According to r²SCAN, Sc2HfPt3 intermetallic in Immm, no. 71 has a V_zz at the Hf nucleus of 8.61 ×10²¹ V/m².

At the HSE06 + SOC level, p-type conduction in potassium copper arsenide (K3Cu3As2) in R-3m, no. 166 shows an absolute Seebeck coefficient S(T = 300 K) at doping level N = 1e+18 cm⁻³ of 669 μV K⁻¹, an absolute Seebeck coefficient S(T = 300 K) at doping level N = 1e+19 cm⁻³ of 471 μV K⁻¹, an absolute Seebeck coefficient S(T = 300 K) at doping level N = 1e+20 cm⁻³ of 276 μV K⁻¹ and an absolute Seebeck coefficient S(T = 300 K) at doping level N = 1e+21 cm⁻³ of 101 μV K⁻¹.

According to r²SCAN, La2Ir3Sn intermetallic in R-3m, no. 166 has a V_zz at the Ir nucleus of 15.2 ×10²¹ V/m² and a (V_xx − V_yy)/V_zz at the Ir site of 0.99.

At the GW (G0W0 from r2SCAN) level, rock-salt ZnO shows a calculated E_gap with SO coupling of 3.25 eV. Experiment gives ZnO (wurtzite, P63mc) a band gap of 3.37 eV.

At the r²SCAN level, rubidium silver fluoride (Rb4Ag3F10) in I4/mmm, no. 139 shows a mean-field estimate of the ordering temperature of 76 K, a Curie–Weiss temperature of 57 K and a magnon bandwidth of 248 meV.

According to r²SCAN, LaIrGa4 intermetallic in Cmcm, no. 63 has a magnitude of e²qQ/h at the Ir site of 192 MHz and a highest pure quadrupole resonance frequency of iridium of 98.3 MHz.

According to r2SCAN + SOC, vanadium nickel antimonide (VNi12Sb3) in P4/mmm, no. 123 has a magnetocrystalline anisotropy K of -0.12 MJ/m³ and a magnetocrystalline energy of -0.019 meV per magnetic atom.

According to r2SCAN + SOC, TiNiRhPd intermetallic in Pmmm, no. 47 has a Rh orbital moment for magnetization along the a axis of 0.018 Bohr magnetons, a Pd orbital moment for magnetization along the a axis of 0.010 Bohr magnetons, an orbital moment per Ti atom (M ∥ c) of -0.004 Bohr magnetons and an orbital moment per Ni atom (M ∥ c) of 0.040 Bohr magnetons.